Computed values

* CuI(100) [F-43m]/AlInP₂(100) [P-4m2] [zincblende (110)] heterojunction: r2SCAN+rVV10 with HSE06 band edges valence band offset ΔEv (positive if lower in AlInP₂) 0.675 eV, conduction band offset ΔEc (positive if lower in AlInP₂) 1.04 eV
* I4/mmm ZrAl3(101) on Imma Zn2SnO4(010) [spinel (110)]: r2SCAN+rVV10 with HSE06 band edges (remark: this method failed a lab check: a barrier's change between two metals on one substrate) n-type Schottky barrier height -0.0787 eV, p-type Schottky barrier height 2.89 eV
* ThN(100) [Fm-3m]/Ni₃Sn₄(100) [C2/m] stack: r2SCAN+rVV10 minimum distance across the interface d_min 1.90 Å
* TaSe₃(001) [P2₁/m]/W₅Si₃(101) [I4/mcm] stack: r2SCAN+rVV10 ideal work of separation 1.90 J m⁻², minimum distance across the interface d_min 2.52 Å, contact potential 1.17 eV